Simulation summary

According to ωB97M-V//r2SCAN+rVV10 with a CCSD(T) cluster correction, the reaction Cl* + H* → HCl(g) (recombinative desorption) with one atom from each of two neighbouring top atoms that aren't dimerised (SiH-Cl and GeH-H) on otherwise H-covered Si(001)-2×1 (2.36 nm² cell) (remark: r2SCAN+rVV10 missed its lab check on barriers; a lower path may exist) has a forward activation energy of 2.26 eV and a reverse activation barrier measured from the adsorbed final state of 1.63 eV.

At the rev-vdW-DF2//r2SCAN+rVV10 level, the etch step (*O)2Si(OH)2 + HCl(g) → (*O)SiCl(OH)2 + *OH (HCl breaking the Si-O back bond) on hydroxylated low-quartz SiO$_2$(0001) with 9.7 geminal Si-OH per nm² (1.44 nm² cell) (remark: r2SCAN+rVV10 missed its lab check on barriers) shows an activation energy from the adsorbed state of 1.72 eV, an energy of the transition state relative to the isolated reactants of 1.50 eV, an activation barrier in the reverse direction of 0.45 eV and a maximum energy climb along the reaction path, from any state to a later one of 1.72 eV.

According to ωB97M-V//r2SCAN+rVV10, the reaction O-H* + Ru(EtCp)(dmpd) → O-Ru(dmpd)* + EtCpH (Ru(EtCp)(dmpd) = (2,4-dimethylpentadienyl)(ethylcyclopentadienyl)ruthenium) on β-Si$_3$N$_4$(0001) with surface group densities of 6.0 nm⁻² (OH) and 6.0 nm⁻² (NH) (1.50 nm² cell) (remark: r2SCAN+rVV10 missed its lab check on barriers; the slab has a lower form) has an activation barrier from the adsorbed state of 2.01 eV and an apparent barrier (transition state vs. separated reactants) of 0.91 eV.

At the HSE06-D3(BJ)//r2SCAN+rVV10 level, the reaction H* + H* → H2(g) (recombinative desorption) at two bonded surface atoms (Si-H and Ge-H) on Si(110) surface covered with adsorbed hydrogen (1.25 nm² cell) (remark: r2SCAN+rVV10 missed its lab check on barriers; a higher saddle may lie on the way; other bonds change too; the surface rearranged as it relaxed) shows a forward activation energy of 2.45 eV and a reverse activation barrier measured from the adsorbed final state of 0.69 eV.

According to HSE06-D3(BJ)//r2SCAN+rVV10, the reaction PH2(tBu) → PH(tBu)* + H* (PH2(tBu) = (tert-butyl)phosphine) on OH-terminated amorphous HfO$_2$ (6.7 OH nm⁻²) (1.19 nm² cell) (remark: r2SCAN+rVV10 missed its lab check on barriers; from a constrained structure, not a true saddle; one patch of a glass that a learned potential made) has an activation barrier from the adsorbed state of 2.02 eV and an apparent barrier (transition state vs. separated reactants) of 0.80 eV.

At the ωB97M-V//r2SCAN+rVV10 level, the reaction O-H* + SiH2I2 → O-SiH2I* + HI (first ligand exchange) on α-phase Al$_2$O$_3$(0001) surface after hydroxylation, with an areal density of bridging OH of 15.3 nm⁻² (1.37 nm² cell) (remark: r2SCAN+rVV10 missed its lab check on barriers; the saddle covers only part of the step) shows an activation barrier relative to an intermediate of 0.29 eV, an apparent activation energy (TS relative to the separated reactants) of -0.43 eV and an effective energy barrier including the desorption step (largest climb from any state to any later state) of 0.71 eV.

According to r2SCAN+rVV10, the reaction MoOCl4 → MoOCl3* + Cl* on bare TiN(100) (1.16 nm² cell) (remark: this method missed its lab check on barriers; other bonds change too; the adsorbed molecule has a nearly broken bond) has an activation barrier from the adsorbed state of 0.66 eV.